{"compound": "Zr2TiS3Se3", "space_group": "R3", "system": "-1% uniaxial strain along [11-20]", "method": "HSE06+D3", "calculated VBM–CBM gap [eV]": 0.84}
{"compound": "rhombohedral ZrMo₃Se₈", "space_group": "R-3m", "method": "HSE06", "calculated VBM–CBM gap [eV]": 0.00}
{"compound": "orthorhombic CaFeSi₂", "space_group": "Cmcm", "system": "at p = 10 GPa", "method": "BEEF-vdW", "calculated VBM–CBM gap [eV]": 0.00}
{"compound": "hexagonal HfSSe", "space_group": "P6₃mc", "system": "+1.5% axial strain in the [1-100] direction", "method": "HSE06", "calculated VBM–CBM gap [eV]": 1.63}
{"compound": "trigonal ordered WPbS₂.₅Se₁.₅", "space_group": "P3m1", "system": "at the lattice parameters of W₂Sn₂S₅Se₃", "method": "r²SCAN+rVV10", "calculated VBM–CBM gap [eV]": 0.00}
{"compound": "C8H26Al2N4", "space_group": "P-1", "system": "at 1.5 GPa", "method": "HSE06+D3(BJ)", "calculated VBM–CBM gap [eV]": 5.00}
{"compound": "monoclinic ZrRu₃Ge₂Si₂", "space_group": "Pm", "method": "HSE06", "calculated VBM–CBM gap [eV]": 0.00}
{"compound": "HfZrV6Ge4", "space_group": "Amm2", "system": "-2.4% biaxial strain in the (001) plane", "method": "r2SCAN", "calculated VBM–CBM gap [eV]": 0.00}
{"compound": "monoclinic ordered LiSn₀.₅Ge₀.₅S₂", "space_group": "Cm", "system": "-0.5% (100) biaxial strain", "method": "Hartree-Fock", "calculated VBM–CBM gap [eV]": 8.36}
{"compound": "Ca2MgSbBi", "space_group": "Cmc21", "method": "r2SCAN", "calculated VBM–CBM gap [eV]": 0.70}
{"compound": "trigonal GeSc₄STe₆", "space_group": "P-3m1", "method": "HSE06", "calculated VBM–CBM gap [eV]": 0.62}
{"compound": "rhombohedral ordered Cd₀.₂Hg₀.₄Zn₀.₄Se", "space_group": "R3m", "system": "25% unlike-species pairs, R3m ordering", "method": "HSE06", "calculated VBM–CBM gap [eV]": 0.86}